First-principles data

Compound, Symmetry, Case, Functional, Remark, Result
MgCdZnTe3, "Imm2, #44", -, r2SCAN, -, me* 0.14 m₀
RbSrCO3F, P-6m2, -, r2SCAN+D3(BJ)-ATM, -, static dielectric constant κ 6.8
Sc4Cu3, "R-3m, #166", -, r2SCAN, -, formation energy per atom -0.16 eV atom⁻¹
AlBAs2, "R3m, #160", under an applied pressure of 20 GPa, CHGNet 0.3.0 (machine-learned potential), doubtful: it relaxed to a cell whose proportions differ from the given one's by over 8%; without LO-TO splitting, highest phonon wavenumber at q = 0 (without LO–TO splitting) 698 cm^-1